Calculated properties

According to HSE06 on r2SCAN geometries, a Ga atom (bonded to 5 O; 3.08 Å from the defect) at an O vacancy (charge 0; the missing O was bonded to 3 In and 1 Zn; nearest metals In at 1.4 Å, In at 2.0 Å, In at 2.7 Å, Zn at 2.7 Å and Ga at 3.1 Å) in a-InGaZnO4 model prepared by cooling at 3 K/ps (remark: such values missed their lab check; a learned potential made the glass; it may ionize in a larger cell) has a ⁷¹Ga C_Q of 21.7 MHz.